Th2PdC2 (I4/mmm) by PBEsol with the coupling to phonons, with spin-orbit coupling -> linear specific heat coefficient including spin-orbit effects 4.13 mJ/(mol K²)